Crystal; Space group; System; Method; Remark; Result; expt.
Ba₂Mo₃O₁₀; C2/m; -; r2SCAN+U; without LO-TO splitting; highest phonon wavenumber at q = 0 (without LO–TO splitting) 874 cm⁻¹; -
Tm3NiSi3; C2/m; -; r2SCAN; -; "energy width of the hyperbolic regime 0.00 eV; C* (CIE L*C*h) 2; lightness index L* 72; CIELAB a* -2; b* value 0.0; plasma energy (minimum over polarisation directions) 2.17 eV"; -
SrZrGeO₅; C2/c; element: Sr; r2SCAN, harmonic; -; r2SCAN rms vibrational amplitude of Sr per Cartesian direction at 298 K 0.122 angstrom; -
Ni2CuB; Cmcm; -; r2SCAN; -; magnetic moment 0.00 μ_B/atom; -
HfNF; P2₁/c; -; r2SCAN; -; "G-modulus 61 GPa; Young's modulus 163 GPa"; -
SrMn₂P₂; I4/mmm; -; r2SCAN; -; formation energy -1.00 eV per atom; -
antiperovskite Er₃TlC; -; -; r2SCAN; "without scattering by electrons; metallic, and in good metals electrons carry most of the heat; the lattice part leaves out scattering by electrons, so may be too high"; "a-axis lattice thermal conductivity at room temperature (r2SCAN, phonon BTE) 5.26 W/m-K; lattice thermal conductivity along the b axis at room temperature (BTE, r2SCAN) 5.26 W/m-K; c-axis κ_lat at room temperature from first-principles Boltzmann transport (r²SCAN) 5.26 W/m-K; isotopically pure average lattice thermal conductivity at room temperature (r2SCAN, BTE) 5.30 W/m-K; largest eigenvalue of κ_lat (r2SCAN, phonon BTE, T = 300 K) 5.26 W/m-K"; -
CuC₂NH₅I; P-1; -; HSE06+D3; -; magnetic moment 0.00 μ_B/atom; -
FeCo₄; I4/m; -; r2SCAN; -; cell volume per atom 11.0 A^3/atom; -
antiperovskite Pr3InN; Pm-3m; -; r2SCAN; -; "crystallographic density Dx 6.98 g/cm3; E_hull (compound itself excluded from the hull) -104 meV/atom; electronic density of states at the Fermi level N(EF) 0.36 per eV per atom"; -
Rb₂TaF₇; Pmmn; -; r2SCAN; -; cell volume per atom 18.2 A^3/atom; -
CaLaFeTaO₆; Pc; -; r2SCAN+U; -; computed smallest valence-to-conduction band separation at the same k-point 2.58 eV; -
Ge₁₉Sb₄I₄; P-43n; -; r2SCAN0; -; ε(0) 20.4; -
As₃Se₂; R-3m; -; optB86b-vdW; -; "crystallographic density Dx 5.75 g/cm3; E_hull (compound itself excluded from the hull) 49 meV/atom; electronic density of states at the Fermi level N(EF) 0.47 per eV per atom"; -
Cs3Ta(O2)4; I-42m; -; DD-r2SCANH with spin-orbit coupling; -; computed electronic band gap 7.64 eV; -
vanadium monoxide; Pmmn; element: O; harmonic phonons (r2SCAN+U, with PBEsol+U's Born charges); -; "lowest optical phonon frequency at Γ from r2SCAN+U (negative if imaginary) 197 cm⁻¹; r2SCAN+U maximum zone-center phonon frequency without the nonanalytic correction 472 cm⁻¹; minimum phonon frequency over cell-doubling q-points calculated with r2SCAN+U (negative values indicate imaginary modes) 137 cm⁻¹; largest imaginary phonon frequency (r2SCAN+U, reported as negative, 0 if none) 0 cm⁻¹; highest lattice vibrational frequency from r2SCAN with a Hubbard U correction 613 cm⁻¹; ⟨ωph⟩ (r2SCAN+U) 347 cm⁻¹"; -
K₂Sb₃S₆; C2/m; wavelength: 633, thickness: 10; r2SCAN+rVV10; -; "CIELAB a* 2; b* value -8; C* (CIE L*C*h) 8; fraction of incident solar radiation absorbed by a flat surface 72 %; daylight transmittance at a film thickness of 10 nm 62 %; energy width of the hyperbolic regime 0.39 eV"; -
Sb₃SiSe₆; R3; wavelength: 1400, thickness: 10; r2SCAN, from the optical spectrum; -; Drude plasma frequency 1.95 eV; -
AgHg2AlSe4; I-42m; -; G0W0 from r2SCAN (with r2SCAN's spin-orbit coupling added); -; "computed direct bandgap Eg,dir (G0W0 with SOC) 0.94 eV; computed offset of the smallest direct gap above the band gap in G0W0 with SOC 0.00 eV"; -
potassium thioantimonate; I-43m; -; DD-r2SCANH with spin-orbit coupling; -; DD-r²SCANH Eg(min. direct) − Eg(fundamental) 0.07 eV; -
CaCrO4; I41/amd; -; Slack's formula on r2SCAN's elastic constants; -; phonon thermal conductivity at room temperature (Slack model) 2.36 W/m-K; -
germanium disulfide; P4₂/nmc; -; r2SCAN+D4; -; computed electronic band gap 1.54 eV; GeS2 (amorphous): optical gap 3.15 eV
calcium orthostannate; Pbam; (010) surface; r2SCAN+rVV10; -; γ_surf 1.63 J/m2; -
CsCuZrSe3; Cmcm; -; HSE06; -; computed smallest valence-to-conduction band separation at the same k-point 1.04 eV; -
CuCrHfSe₄; Imma; -; Boltzmann equation in r2SCAN; -; "off-diagonal share of the lattice thermal conductivity at room temperature from r2SCAN Boltzmann transport 4.10 %; r2SCAN average phonon linewidth-to-frequency ratio at room temperature 2.2 %"; -
Ca₃SnN₃; R-3; -; Boltzmann equation in r2SCAN; -; "off-diagonal share of the lattice thermal conductivity at room temperature from r2SCAN Boltzmann transport 8.63 %; lattice thermal conductivity anisotropy ratio κ_max/κ_min at room temperature (BTE, r2SCAN) 1.31; smallest principal value of the lattice thermal conductivity tensor at room temperature from the Boltzmann transport equation with r²SCAN 3.57 W/m-K; mean relative phonon linewidth at room temperature (BTE, r2SCAN) 2.84 %; Tr(κL)/3 (r2SCAN, T = 300 K) 4.32 W/m-K"; -
Rb2Te3; Pnma; -; r2SCAN+rVV10; -; "a-axis lattice thermal conductivity at room temperature (r2SCAN, phonon BTE) 0.51 W/m-K; lattice thermal conductivity along the b axis at room temperature (BTE, r2SCAN) 0.51 W/m-K; c-axis κ_lat at room temperature from first-principles Boltzmann transport (r²SCAN) 0.39 W/m-K; phonon MFP at 50% of cumulative κL at room temperature from the Boltzmann transport equation with r2SCAN 8.7 nm; isotopically pure average lattice thermal conductivity at room temperature (r2SCAN, BTE) 0.47 W/m-K; fractional four-phonon contribution to the inverse lifetime of heat-carrying phonons at room temperature from Boltzmann transport theory at the r2SCAN level 11.8 %"; -
CdGeTeO₆; P312; -; HSE06; -; "computed smallest valence-to-conduction band separation at the same k-point 4.25 eV; computed fundamental gap including spin–orbit effects 3.77 eV"; -
Cr3Si-type Mo₃Sn; -; -; r2SCAN; -; "current spin polarisation (positive for majority spin) 0.00 %; ħω_p (minimum over directions) 5.33 eV; maximum directional plasma frequency ωp,max 5.33 eV; bulk resistivity times mean free path, ρ0λ 10.0 10⁻¹⁶ Ω m²; resistivity–mean free path product along the most favorable axis 10.0 10⁻¹⁶ Ω m²; resistivity–mean free path product along the least favorable axis 10.0 10⁻¹⁶ Ω m²"; -
BaAgP; P6₃/mmc; -; a model fitted to full electron-phonon transport (PBEsol, on bands fitted to HSE06's, with spin-orbit coupling); -; n-type PF_max (averaged over directions, model fitted to full electron-phonon matrix elements) 15 μW/(cm K²); -
calcium metaniobate; Pbcn; -; AMSET without the carriers' screening of phonons (r2SCAN's bands fitted to HSE06's, with spin-orbit coupling); -; "n-type carrier mobility at 900 K computed with AMSET 0.0 cm²/Vs; AMSET-calculated power factor (PF) at 900 K, maximised over electron concentration 1.0 μW/(cm K²); AMSET-predicted Seebeck coefficient α at 900 K for 10¹⁹ cm⁻³ electron doping -640 μV/K; ZT at optimal n-type doping (T = 900 K, assumed κL) 0.09; AMSET electron mobility along the second-best axis at 900 K 0.0 cm²/Vs; electron POP scattering rate at 900 K (undoped crystal) 1299.1 per ps"; -
BaSb₂O(BO₃)₂; P6₃/m; -; r2SCAN+rVV10; -; formation energy -2.25 eV per atom; -